Computed values

formula & symmetry & functional & result \\
\hline
Sr₃Sc₂O₅Cl₂ & I4/mmm & DD-r²SCANH with spin-orbit coupling & computed E_gap 7.2 eV \\
CdI2-type nickel(IV) oxide & - & r²SCAN+U & V/N 10 Å³/atom \\